[PBEsol] zinc monoxide in #166, on the lattice of NiO: elastic constant C44 = 109.2 GPa, Poisson's ratio (Hill average) = 0.355, longitudinal speed of sound in a polycrystal = 7.456 km/s, transverse speed of sound in a polycrystal = 3.534 km/s, elastic Debye temperature = 574.6 K; vs observed: unstrained ZnO (P63mc): longitudinal speed of sound 6.4 km/s (300 K), Debye temperature 419 K (298 K, from elastic constants, sound velocities); unstrained ZnO (hexagonal, P63mc): Poisson's ratio 0.358 (293 K, polycrystal average from single-crystal data); unstrained ZnO (wurtzite, P63mc): transverse speed of sound 2.857 km/s (single crystal, 298 K, Hill average from single-crystal constants, ultrasonic pulse)
[r2SCAN] Na6ZnSn2 in #12, -0.8% biaxial strain in the (010) plane: energy relative to the unstrained cell = 0.918 meV/atom, mean in-plane stress, positive in tension = -0.273 GPa
[MACE-MPA-0 (machine-learned potential)] La4Y2O9 in #12, +3% biaxial strain in the (001) plane: volume = 16.0 Å³ per atom
[PBEsol] cubic Laves phase ScCo2: bulk modulus = 93 GPa
[WC] SrCdSi3 in I4mm: density of states within about 0.2 eV of the Fermi level = 0.319 states/eV per atom
[r2SCAN+D3(BJ)] CdZn5SeTe5 in #156: volume = 28.1 Å³ per atom
[PET-OMAD-S (machine-learned potential)] ordered Ge0.7Si0.3 in #160, -2% uniaxial strain along [11-20]: energy relative to the unstrained cell = 3.265 meV/atom, uniaxial stress, positive in tension = -2.385 GPa
[PBEsol] Hg2SSe in R-3m: formation energy = -0.12 eV per atom
[PBEsol] Hf2GeTiO8 in #21: density = 6.732 g/cm³, mean distance to the nearest neighbour = 1.944 Å, lattice constant a = 5.445 Å, lattice constant b = 10.08 Å, lattice constant c = 5.444 Å, mean distance from the Ge site to its 6 nearest neighbours = 1.927 Å
[PBEsol] strontium titanium trioxide in #160: calculated band gap = 2.06 eV; vs observed: SrTiO3 (perovskite): band gap 3.2 eV (indirect, approximate)
[SevenNet-l3i5 (machine-learned potential)] InPb2NbO6 in #123 (remark: without LO-TO splitting): highest zone-center phonon = 727 cm⁻¹
[Tersoff (force field)] ordered Ge0.1875Si0.8125 in #8, -1% uniaxial strain along [100]: energy relative to the unstrained cell = 1.041 meV/atom, uniaxial stress, positive in tension = -1.637 GPa